According to r²SCAN, Mg₂Cu₉In intermetallic [R-3m] has a ρλ along the worst axis of 9.68 ×10⁻¹⁶ Ω m².

At the r²SCAN level, Y₅Cu₂Ga intermetallic [I4/mcm] shows an electronic density of states at the Fermi level N(EF) of 1.17 per eV per atom.